compound, symmetry, method, wavenumber of the lowest-lying optical phonon at the Brillouin zone centre (negative if imaginary) [1/cm]
BaSc2SnO6, P4/mmm, MACE-MPA-0 (machine-learned potential), -182.0
IrCuC4, "Cmmm, no. 65", PBEsol, 98.40
ordered KGaI0.5Br2.5, "P1, no. 1", PBEsol, 27.31
TaNbSe, "P4mm, no. 99", HSE06+D3(BJ), 42.52